Computed values

* titanium tin phosphide (Ti2SnP) in P63/mmc: LDA near-Fermi-level density of states (DOS, window half-width ≈ 0.4 eV) 0.737 states/eV per atom
* cadmium mercury tin selenide (CdHgSn2Se2) in Pccm, 1:1 superlattice: AM05 (remark: doubtful) near-Fermi-level density of states (DOS, window half-width ≈ 0.4 eV) 0.188 states/eV per atom